Calculated properties

Q: What does DFT (LDA) give for Ta4Pt (R-3m)?
A: The V/N is 16.6 Å3/atom.

Task: estimate the DFT (LDA) result for CaBiO2Cl (P21/m, no. 11).
Answer: V/N 18.9 Å3/atom

Q: What does hybrid DFT (HSE06) give for the gallium aluminum nitride Ga5AlN6 (P3m1, no. 156)?
A: The calculated lowest direct bandgap is 3.306 eV.

Task: estimate the PET-MAD-S 1.6+D3(BJ) (machine-learned potential) result for La2Y2TeSe3At4 (Cm).
Answer: formation energy -1.82 eV per atom

Q: What does hybrid DFT (HSE06) give for the lead cadmium tin selenide PbCdSnSe3 (P3m1, no. 156)?
A: The formation energy is -0.53 eV per atom.

Q: What does DFT-PBEsol give for TaAlSi (P3212)?
A: The phonon-induced electrical resistivity parallel to the basal plane at room temperature is 28.95 μΩ·cm, the c-axis electron-phonon resistivity at room temperature is 40.42 μΩ·cm, the electron-phonon interaction constant lambda is 0.436 and the electronic MFP λe (T = 300 K) is 7.025 nm.

Task: estimate the hybrid DFT (HSE06) result for the lithium indium gallium selenide Li2InGaSe4 (I-4, no. 82) (under uniaxial strain of +2% in the [001] direction).
Answer: calculated lowest direct bandgap 2.847 eV

Q: What does HISS give for Na2CuAsS4 (I-42m, no. 121)?
A: The calculated lowest direct bandgap is 2.696 eV.

Q: What does r2SCAN+rVV10 give for LuScGe2O7 (C2, no. 5)?
A: The electron effective mass is 0.45 m_e.

Task: estimate the DFT-PBEsol result for gallium oxide (Pbcn, no. 60) (+0.5% equibiaxial strain in (010)).
Answer: strain energy per atom 0.585 meV atom⁻¹ and average in-plane stress (tensile positive) 1.969 GPa

Task: estimate the DFT (LDA) result for the calcium lanthanum bismuth telluride CaLaBiTe (R3m, no. 160).
Answer: formation energy -1.33 eV per atom

Q: What does DFT (LDA) give for LaYO3 (P-3m1) (-1% uniaxial strain along [0001])?
A: The calculated energy gap is 3.85 eV.